{"formula": "gas-phase ion-pair formation e⁻ + SiMe2F(NHSiMe3) → SiMe2(NHSiMe3)⁺ + F⁻ + e⁻", "xc": "CCSD(T)//ωB97X-D3(BJ)", "remark": "not checked against measurements", "minimum energy thermochemically required for the reaction at 0 K [eV]": 9.08}
{"formula": "free-standing (001) slab of polar orthorhombic (Pca21) Hf0.5Zr0.5O2 with 6 cation layers", "case": "polar axis c, Hf and Zr in alternate planes, 1×2 cell, with 2 × (OH⁻ added on the positive face and H⁺ added on the negative face), doped with 2 Sm for Hf and 1 O vacancy per 53 Å² cell, dopants in the outermost cation layer at the polarization's negative face", "xc": "one-shot HSE06 on r2SCAN+rVV10 orbitals and geometries", "remark": "not checked against measurements; includes a lasting rearrangement of the host", "Sm incorporation energy from bixbyite Sm2O3 with monoclinic HfO2 formed [eV per Sm]": -0.489}
{"formula": "reaction Al(CH3CH(CH2)CH3)3* → Al(CH3CH(CH2)CH3)2* + CH3CH(CH2)CH3* on Al-terminated RuAl(100) precovered with 1.9 CH3CH(CH2)CH3 per nm²", "case": "1.61 nm² cell", "xc": "rev-vdW-DF2", "remark": "this method missed its lab check on clean surfaces' barriers; any barrier to entering the layer is left out", "E_TS relative to the gas-phase reactant [eV]": -0.88}
{"formula": "O_i close to the Si(001)–Si2N2O boundary", "case": "1.8 Å into the Si from interface 2, bonded to 2 Si at charge 0, bonded to 2 Si at charge -2", "xc": "r²SCAN", "remark": "one site in one model; the same calculation in HSE06 missed its lab check", "spacing of the (q/q−1) and (q+1/q) charge transition levels, U_eff = ε(q/q−1) − ε(q+1/q), at q = -1 [eV]": -2.78}
{"formula": "cyclo[C(O)CCH2CH2CHCCH2CH2]_ads → cyclo[C(O)CCHCH2CHCCH2CH2]_ads + H_ads at the platinum (111) surface", "xc": "RPBE//rev-vdW-DF2", "remark": "not checked against measurements", "ΔE of reaction with adsorbates at infinite separation [eV]": -0.36}
{"formula": "substitutional CH2 on the Te site in a freestanding 2H-MoTe2 monolayer", "xc": "r2SCAN+rVV10", "favored charge state with the Fermi energy at the gap centre [e]": 0.00}
{"formula": "single Ag impurity atom in a bond-switched amorphous SiO2 network at ordinary density", "case": "charge +1, mean over cells", "xc": "r²SCAN", "remark": "not checked against measurements; the glass is a bond-switching model", "overall barrier to travel 10 Å from the most stable position [eV]": 0.58}
{"formula": "wurtzite GaN", "sg": "P63mc", "case": "Ru on Ga's site, charge 0, spin 1/2, about Cs symmetry, nucleus: Ru with 4 N at 2.00 to 2.04 Å, part of the defect and with the most spin", "xc": "DD-PBE0 on HSE06 geometries", "N↑ − N↓ in the atom's Voronoi cell [electrons]": 0.685}
{"formula": "protolytic elimination of HF from WO(NH2)2F2 + NH3 to form WO(NH2)3F in the gas phase", "xc": "ωB97X-D3(BJ)", "d(W–N) of the new bond in the first product [angstrom]": 1.94, "MBO(W–N) for the new bond in the first product": 1.19, "Hirshfeld partial charge on the W atom of the first product [e]": 0.78, "r(H–F) for the bond formed in the second product [angstrom]": 0.93, "MBO of the newly formed H–F bond in product 2": 0.97}
{"formula": "α-quartz SiO2", "sg": "P3221", "case": "O_i-S_O pair, charge -1, spin 1/2, about C1 symmetry, nucleus: S with 1 Si at 2.09 Å and 1 O at 2.40 Å, part of the defect and with the most spin", "xc": "HSE06", "remark": "this charge is never the stable one; the isotropic part lacks core polarization", "isotropic ³³S hyperfine constant [MHz]": 8.08, "dipolar part T of the ³³S hyperfine tensor (A∥ = A_iso + 2T) [MHz]": 76.5}
{"formula": "gaseous AlH2(NEtMe)", "case": "name: (ethylmethylamido)dihydridoaluminium", "xc": "binary-encounter-Bethe (BEB) theory on Hartree-Fock orbitals with an ωB97M-V threshold", "remark": "this method missed its lab check", "peak electron-impact TICS [Å²]": 14.1}
{"formula": "IrCl3 adsorbed on Si-terminated IrSi(011) (axes b < a < c) precovered with 7.6 Cl per nm²", "case": "1.57 nm² cell", "xc": "rev-vdW-DF2", "remark": "this method missed its lab check on clean surfaces; the layer rearranges into a higher form than its reference, and a lower one may exist; an adsorbed state may be short-lived", "adsorption energy ΔE_ads (exothermic negative) [eV]": -2.68}
{"formula": "a-Ga-Zn-O (cation ratio Ga:Zn = 1:2)", "case": "O atom (bonded to 1 Ga and 3 Zn; 3.67 Å from the defect) at interstitial H (charge -1; as a hydroxyl; nearest metals Zn at 2.4 Å, Zn at 2.5 Å, Zn at 2.6 Å, Zn at 2.6 Å and Ga at 3.2 Å)", "xc": "LAK on r2SCAN geometries", "remark": "such values missed their lab check; a learned potential made the glass; metals trap two of the electrons, and in HSE06 such forms are almost never as stable as charge +1; includes a lasting rearrangement of the glass", "¹⁷O quadrupolar coupling constant C_Q [MHz]": 2.27}
{"formula": "Al3 Ni2", "sg": "P-3m1", "case": "P_i defect, most stable site, P taken from P2 gas", "xc": "r2SCAN+rVV10 on rescaled r2SCAN geometries", "remark": "not checked against measurements", "solution energy E_sol excluding zero-point energy [eV]": -0.34, "energy of solution corrected for zero-point vibrations using r2SCAN frequencies [eV]": -0.31}
{"formula": "N vacancy near the interface of SiO2 on Si3N4 (model 2)", "case": "0.4 Å into the amorphous SiO2 from interface 2, at a site bonded to 3 Si", "xc": "TASK", "remark": "one site in one model; shallow levels aren't counted; includes a wider rearrangement of the stack; the defect moves or rebonds away from this site", "equilibrium charge state for E_F = E_VBM of a-Si3N4 [e]": 1, "stable charge state with the Fermi level at the conduction band minimum of a-Si3N4 [e]": -1}
{"formula": "Zr at the Σ3 symmetric tilt boundary with (112) boundary plane and [1-10] tilt axis in fcc Rh", "case": "one solute atom per 0.71 nm²", "xc": "r²SCAN", "remark": "only its sign was checked against measurements", "Rice-Wang change in cleavage work per impurity atom (negative when embrittling), impurity at its minimum-energy site on either cleaved surface [eV]": -0.17, "solute-induced change in work of separation, with the solute at its most stable site on either fracture surface [J/m2]": -0.04}
{"formula": "TiN", "sg": "Fm-3m", "case": "P migration by the interstitial mechanism, at rest P takes a site of N and pushes that atom out, under 1 bar of P2, as if the solution stayed dilute and no compound formed", "xc": "RPBE + harmonic transition-state theory on rescaled r2SCAN geometries and vibrations", "remark": "not checked against measurements; the small cell strains the interstitial, raising its energy; the small cell strains the saddle, raising its energy; a lower path may have been missed", "log10 permeability in atoms/(m·s) at 100 °C": -101.1, "log10 permeability in atoms/(m·s) at 400 °C": -48.0, "log10 permeability in atoms/(m·s) at 800 °C": -23.4}
{"formula": "ordered Hf0.5Zr0.5O2", "sg": "Pc", "case": "La_Zr-F_O pair, polar orthorhombic phase, Hf and Zr in alternate (001) planes, charge -1, spin 1/2, on the O site with 1 Hf and 2 Zr at a mean 2.11 Å, about C1 symmetry, nucleus: Zr with 6 O at 2.11 to 2.42 Å and 1 F at 2.17 Å, with the most spin", "xc": "r2SCAN on HSE06 geometries", "remark": "this charge is never the stable one", "N↑ − N↓ in the atom's Voronoi cell [electrons]": 0.430}
{"formula": "(010)-oriented β-Ga2O3 with a hydroxylated surface (terminal OH: 5.8 × 10¹⁴ cm⁻², bridging OH: 5.8 × 10¹⁴ cm⁻²)", "case": "surface Ga atom (bonded to 4 O, and to 2 O of the adsorbate; 1.9 Å below the adsorbate-free surface's top heavy atom) beside the adsorbed product of the step OH* + AcOH → OAc* + H2O, coverage 0.73 per nm²", "xc": "r2SCAN ΔSCF on r2SCAN+rVV10 geometries", "remark": "its lab check passed, but had no case like this; its calibration, in a metal, may not carry over; the product may have lower forms", "binding energy E_b of the gallium 2p3/2 level with respect to the vacuum level of the surface without adsorbates (calibrated to one measured line) [eV]": 1122.55}
{"formula": "(110) CoF2 surface", "case": "reaction CoCl* + F* → Co vacancy + CoFCl(g) at a top Co atom (originally bonded to 5 F), 1.25 nm² cell", "xc": "r2SCAN+rVV10", "remark": "not checked against measurements", "energy change on desorption of the etch product [eV]": 4.42}
{"formula": "Al,V-codoped polar orthorhombic ZrO2 (Pca2₁) with 3.12% Al and 3.12% V on the cation sites", "case": "stress-free, one quasi-random Zr30AlVO64 cell, uniform polarization reversal through the tetragonal structure", "xc": "HSE06 on r2SCAN+rVV10 geometries", "calculated band gap E_g (at the transition state) [eV]": 3.67}
{"formula": "OH adsorbed on graphite(0001)", "case": "coverage 0.77 per nm², intact", "xc": "r2SCAN+rVV10", "shortest bond length between an O atom of the adsorbate and an C atom of the surface [angstrom]": 1.49, "largest Δd(O-H) on adsorption [angstrom]": -0.006}
{"formula": "wurtzite AlN", "sg": "P63mc", "case": "Zn_i defect, charge +2", "xc": "r2SCAN + T-matrix", "remark": "not checked against measurements; the defect's scattering is probably a little low; a charged defect's resonance can depend on the cell's size", "lowest phonon resonance frequency (sharp or broad resonance) in the scattering phase shifts [THz]": 3.0}
{"formula": "(2×1)-reconstructed Si(100) surface with each dimer atom capped by one F", "case": "C atom (in C5H2F6O2; bonded to H and 2 C) of reacted hexafluoroacetylacetone (enol) (inserted into a surface Si-Si bond), coverage 0.85 per nm²", "xc": "PBEsol ΔSCF on r2SCAN+rVV10 geometries", "remark": "its lab check passed, but had no case like this; other products may be lower", "binding energy E_b of the carbon 1s level with respect to the vacuum level of the surface without adsorbates (calibrated to one measured line) [eV]": 290.39}
{"formula": "gaseous Cu(acac)(CNMe)", "case": "name: (acetylacetonato)(methyl isocyanide)copper", "xc": "binary-encounter-Bethe (BEB) theory on G0W0 levels//ωB97X-D3(BJ)", "remark": "not checked against measurements", "total electron impact ionisation cross-section at 50 eV [Å²]": 25.0, "total electron impact ionisation cross-section at 70 eV [Å²]": 27.1, "total electron impact ionisation cross-section at 100 eV [Å²]": 27.2, "total electron impact ionisation cross-section at 200 eV [Å²]": 22.9, "total electron impact ionisation cross-section at 500 eV [Å²]": 14.4, "total electron impact ionisation cross-section at 1000 eV [Å²]": 9.03}
{"formula": "ferroelectric SrBi2Ta2O9", "case": "C_Bi defect, with the pure elements as reservoirs", "xc": "HSE06", "remark": "not checked against measurements", "E_form (E_F at midgap) [eV]": 0.29, "preferred defect charge q with the electron chemical potential at mid-gap [e]": 1, "formation energy E_f of the defect with charge +1 for a Fermi level at the top of the valence band [eV]": -1.58}
{"formula": "ZrO2:Ti (Pca2₁, Ti on 12.5% of cation sites)", "case": "(111) film at 0% biaxial strain, one quasi-random Zr28Ti4O64 cell, uniform polarization reversal with the polar and spacer layers swapping roles", "xc": "PBEsol", "remark": "not checked against measurements", "switching barrier E_b [meV per formula unit]": 34.7, "end-point energy difference of the switching path (final minus initial) at fixed dopant arrangement [meV per formula unit]": -0.3, "P_s = ΔP/2 along the c axis [μC cm⁻²]": 52.3}
{"formula": "sublimation 1/2 Zn2(C9H20N3)2(hmds)2(s) → ZnC15H38N4Si2(g) (C9H20N3 has SMILES CCN(CC)C(=[N-])N(CC)CC)", "case": "molecular crystal, space group P-1, 2 formula units per primitive cell", "xc": "rev-vdW-DF2", "remark": "this method missed its lab check on differences between like compounds; this functional's sublimation energies depend on the pseudopotentials", "ΔE_sub (static, no vibrations) [kJ/mol]": 184.0, "ΔH_sub(298 K) estimated as ΔE_static − 2RT [kJ/mol]": 179.1}
{"formula": "non-crystalline In–Ga–Zn oxide with [In]:[Ga]:[Zn] = 3:2:1", "case": "O atom (bonded to 1 In, 2 Ga and 1 Zn; 2.88 Å from the defect) at an O vacancy with two H 2.1 and 4.1 Å away (charge +2; as one H on metal and a hydroxyl; the missing O was bonded to 1 In and 2 Ga; the metals nearest to the vacant site are Ga at 2.4 Å, In at 2.5 Å, Ga at 2.6 Å, In at 3.2 Å and In at 3.3 Å)", "xc": "HSE06 on r2SCAN geometries", "remark": "such values missed their lab check; a learned potential made the glass; the sign means little, as η is near 1", "¹⁷O quadrupolar coupling constant C_Q [MHz]": 2.35}
{"formula": "amorphous indium silicon oxide (In:Si = 14:1 in atomic ratio) with interstitial hydrogen", "case": "mean over O sites bonded to 3 In", "xc": "r²SCAN", "remark": "a learned potential made the glass; not checked against measurements", "energy relative to the mean O site, charge state +1 [eV]": -0.35}
{"formula": "interstitial H near the interface of Al2O3 on Si(001)", "case": "0.2 Å into the amorphous Al2O3 from interface 1, the upper (001) face of Si against Al2O3, bonded to 1 O at charge +1, bonded to 1 Si at charge -1", "xc": "HISS", "remark": "one site in one model; includes a wider rearrangement of the stack; its rebonding leaves an atom further out short of a bond; not converged with the cell's size; its depth differs with its charge; the same calculation in HSE06 missed its lab check", "spacing of the (q/q−1) and (q+1/q) charge transition levels, U_eff = ε(q/q−1) − ε(q+1/q), at q = 0 [eV]": -0.39}
{"formula": "Si2 Zr1", "sg": "Cmcm", "case": "site-exchange disorder, long-range order parameter 0.76, where 1 is ordered and 0 random", "xc": "PBEsol", "remark": "the lattice partly rebuilt itself on relaxing", "rms displacement u_rms of atoms from their lattice sites [angstrom]": 0.47, "ε_max, largest principal strain against the volume-matched perfect crystal, in any cell, ±2 pp [%]": 1.8}